DFT results

cubic perovskite CsCdF3 [No. 221], biaxial ε_∥ = -2%, (001) plane by r²SCAN → V/N 17.6 Å^3/atom
ordered AlP0.5As0.5 [No. 156], under uniaxial strain of +1.5% in the [11-20] direction by HSEsol → calculated E_g 1.79 eV